First-principles data

r²SCAN run on ZnMg3O4 (P-43m) finished: volume = 12 Å³/atom
rMS-RPBEl run on Al6Ga3ZrHf2 (Fmmm), at 4 GPa finished: volume = 17 Å³/atom